Calculated properties

Au3Sn in I4/mmm, (213) surface
functional: r2SCAN
surface energy: 0.4 J/m²

K2ZnSnSe4 in I-42m
functional: r2SCAN
density: 4.36 g/cm³
energy above competing phases: -1 meV/atom
cohesive energy: 3.07 eV/atom